Simulation summary

compound & symmetry & system & theory & remark & result \\
\hline
ScAsTe(100) & P4/nmm & 7.8 Å film & HSE & - & work function 5.0 eV \\
ordered FeGa$_{0.25}$Al$_{0.75}$ & Pmmm & - & PBEsol+DMFT & - & largest lasting moment of a d shell in the paramagnet 0.733 μB; largest instantaneous moment of a d shell 1.797 μB \\
TaCo2Al & Fm-3m & (110) surface, 8.3 Å film & HISS & doubtful: it includes the strain energy of another functional's geometry & surface energy 2.8 J/m² \\
IrPdCo2Si2 & P4mm & - & HSE12 & doubtful: it relaxed to a cell whose proportions differ from the given one's by over 8% & net moment 0.5 μB per atom \\